| Crystal | Space group | System | Method | Remark | Result |
|---|---|---|---|---|---|
| stannite HgCu2GeS4 | I-42m, #121 | Se substitutional on Cu, on 1 of 8 sublattice sites | r2SCAN | doubtful | total magnetic moment per cell 0.333 μB; largest single-site spin moment (m_max) 0.095 μB |
| alpha-BiI | C2/m | Sn substituting for Bi (site 2 of 4), 6.25% Sn | r2SCAN+D3(BJ) | - | total magnetic moment per cell 1 μB; largest single-site spin moment (m_max) 0.261 μB |
| La2PbCl2 | P-3m1 | neutral Cl vacancy, 30-atom cell | MS0 | - | total magnetic moment per cell 1.001 μB; largest single-site spin moment (m_max) 0.061 μB |
| Sn2TiO4 | P42/mbc | H substituting for O (next to 1 Sn and 2 Ti), 1 in 16 | LDA | doubtful: the moment doesn't fit the electron count, so bands are partly filled on this k-mesh | total magnetic moment per cell 0.893 μB; largest single-site spin moment (m_max) 0.472 μB |
| monoclinic barium gallate (BaGa2O4) | Cc, #9 | Sn substitutional on Ga (site 1 of 2), on 1 of 8 sublattice sites | r2SCAN-L | - | total magnetic moment per cell 1 μB; largest single-site spin moment (m_max) 0.274 μB |
| double perovskite RuLa2NaO6 | - | Re substitutional on Ru, on 1 of 4 sublattice sites | r2SCAN | not the ground state | total magnetic moment per cell 7 μB; largest single-site spin moment (m_max) 1.726 μB |
| tetragonal ZnFe2Hf2 | P4/mbm, #127 | neutral Hf vacancy, supercell of 30 atoms | N12 | doubtful | total magnetic moment per cell 13.3 μB |
| tetragonal Bi2LaO4I | P4/mmm, #123 | Pb substitutional on Bi, on 1 of 8 sublattice sites | PBEsol | doubtful | total magnetic moment per cell 0.492 μB; largest single-site spin moment (m_max) 0.040 μB |